ωB97X-D3(BJ) gives an intermediate of the gas-phase ligand exchange Cu(dmap)2 + AlH(CH3)2 → CuH(dmap) + Al(dmap)(CH3)2 (doublet, with both the old and the new bonds; dmap: 1-dimethylamino-2-propoxide) an entropy at 298 K and 1 bar relative to the separated reactants of -187.3 J/(mol K), a Cu-Al distance (additional bond between the two reactants) of 2.64 Å, a Cu-Al Mayer bond order (additional bond between the two reactants) of 0.26, a total Hirshfeld charge on the first reactant's atoms of 0.23 e and a net spin population on the first reactant's atoms of 0.93.
ωB97X-D3(BJ) gives the reactant complex of the gas-phase oxidative addition Rh(EtCp)(CO) + SiH2Cl2 → RhH(SiHCl2)(EtCp)(CO) (singlet) an entropy at 298 K and 1 bar relative to the separated reactants of -177.4 J/(mol K), a Rh-Cl distance (additional bond between the two reactants) of 2.39 Å, a Rh-Cl Mayer bond order (additional bond between the two reactants) of 0.49 and a total Hirshfeld charge on the first reactant's atoms of 0.12 e.
ωB97X-D3(BJ) gives the product complex of the gas-phase reaction Mo((CH3)3CN)2(N(CH3)2)2 + SiH3OH → Mo((CH3)3CN)2(N(CH3)2)(OSiH3) + HN(CH3)2 (singlet; second reactant: a molecular model of a lone silanol, in its smallest model; surface modeled: silica) an entropy at 298 K and 1 bar relative to the separated reactants of -202.7 J/(mol K) and a total Hirshfeld charge on the first reactant's atoms of 0.24 e.
ωB97X-D3(BJ) predicts that the reactant complex of the gas-phase abstraction MoOCl3 + SiCl3 → MoOCl2 + SiCl4 (triplet) has an entropy at 298 K and 1 bar relative to the separated reactants of -183.0 J/(mol K), a Mo-Si distance (additional bond between the two reactants) of 2.76 Å, a Mo-Si Mayer bond order (additional bond between the two reactants) of 0.43, a total Hirshfeld charge on the first reactant's atoms of -0.14 e and a net spin population on the first reactant's atoms of 1.47.
ωB97X-D3(BJ) predicts that the product complex of the gas-phase ligand exchange SiH2Br2 + AlH3 → SiH3Br + AlH2Br (singlet) has an entropy at 298 K and 1 bar relative to the separated reactants of -128.1 J/(mol K), a Br-Al distance (additional bond between the two reactants) of 2.62 Å, a Br-Al Mayer bond order (additional bond between the two reactants) of 0.39 and a total Hirshfeld charge on the first reactant's atoms of 0.06 e.
ωB97X-D3(BJ) predicts that the reactant complex of the gas-phase protolysis Mo((CH3)3CN)2Cl2 + N2H4 → Mo((CH3)3CN)2(NH2NH)Cl + HCl (singlet) has an entropy at 298 K and 1 bar relative to the separated reactants of -173.3 J/(mol K) and a total Hirshfeld charge on the first reactant's atoms of -0.18 e.
ωB97X-D3(BJ) predicts that the reactant complex of the gas-phase abstraction Al(CH3CH(CH3)O)(CH3)2 + Cl → Al(CH3CH(CH3)O)(CH2)(CH3) + HCl (doublet) has an entropy at 298 K and 1 bar relative to the separated reactants of -117.8 J/(mol K), a Al-Cl distance (additional bond between the two reactants) of 2.13 Å, a Al-Cl Mayer bond order (additional bond between the two reactants) of 1.10, a total Hirshfeld charge on the first reactant's atoms of 0.25 e and a net spin population on the first reactant's atoms of 0.97.